| crystal | symmetry | method | colour CIELAB (L*) | colour CIELAB (a*) | colour CIELAB (b*) | colour CIELAB (C*) |
|---|---|---|---|---|---|---|
| Ga₂NiV | P4/mmm, no. 123 | r²SCAN | 76 | -1 | 1 | 1 |
| PtRh₃Sr₂Ge₄ | P4̄m2, no. 115 | r²SCAN | 76 | 4 | 8 | 9 |
| Pd₃Zr₇ | P6₃mc, no. 186 | r²SCAN | 80 | 1 | 2 | 2 |
| PtGdP | P6̄m2, no. 187 | r²SCAN | 71 | 3 | 6 | 7 |
| U₃Si₂C₂ | I4/mmm, no. 139 | r²SCAN | 78 | -1 | 6 | 7 |
| ScVFe | Imma | r²SCAN | 80 | 0.00 | 7 | 7 |
| BiSc₄P₂ | Cmcm, no. 63 | r²SCAN | 70 | -3 | 0.00 | 3 |
| Y6CSe5 | C2/m | r²SCAN | 47 | 19 | -8 | 20 |
| La₂N | R3̄m, no. 166 | r2SCAN+rVV10 | 72 | 6 | 23 | 23 |
| ScPd4Cu | Cmmm | r²SCAN | 79 | -1 | -2 | 2 |
| Zr3Cu3C | Fd-3m | r²SCAN | 79 | 1 | 7 | 7 |
| C14 TiZn2 | P63/mmc | r²SCAN | 78 | 0.00 | 4 | 4 |
| Ir₂WTa | P4/mmm, no. 123 | r²SCAN | 78 | -3 | -2 | 4 |
| CuRh₈Y₃ | R3m, no. 160 | r²SCAN | 85 | -1 | 7 | 7 |
| RhNb | Pmma, no. 51 | r²SCAN | 81 | 0.00 | 3 | 3 |
| HfScC | Pmmn, no. 59 | r²SCAN | 71 | 0.00 | 11 | 11 |
| Tb2Ti3Si4 | P41212 | r²SCAN | 74 | -1 | 3 | 3 |
| PtIrNb₁₄ | Cmmm, no. 65 | r²SCAN | 84 | -1 | 7 | 7 |
| Bi₃RhSr | Pmn2₁, no. 31 | r2SCAN+rVV10 | 77 | 2 | 0.00 | 2 |
| HoFeSi | P4/nmm | r²SCAN | 71 | 6 | 4 | 7 |
| Cu₁₁Sr₃ | Immm, no. 71 | r²SCAN | 82 | 1 | 6 | 6 |
| Sr₅Ge₅Si₂ | C2/m, no. 12 | r²SCAN | 69 | -1 | -4 | 4 |
| Y5Ru4Pd | P4/mmm | r²SCAN | 73 | 6 | 6 | 9 |
| costibite CoSbS | Pmn21 | r²SCAN | 75 | 0.00 | 3 | 3 |
| ZnAuY | P6₃/mmc, no. 194 | r²SCAN | 81 | -5 | 15 | 16 |
| ZnRhTi | P3̄m1, no. 164 | r²SCAN | 76 | 3 | 3 | 4 |
| Ni₁₂GeSb₃ | P4/mmm, no. 123 | r²SCAN | 82 | 1 | 11 | 11 |
| Ti2N | R-3m | r²SCAN | 76 | 0.00 | 2 | 2 |
| Ni₄MgSr₂Ge₃ | P4̄m2, no. 115 | r²SCAN | 79 | 1 | 12 | 12 |
| Ga₃CuHf₂ | R3̄m, no. 166 | r²SCAN | 75 | 0.00 | 1 | 1 |
| ZnCuPdHf | F4̄3m, no. 216 | r²SCAN | 69 | 20 | 7 | 21 |
| Ta5Si3N | P63/mcm | r²SCAN | 79 | 1 | 9 | 9 |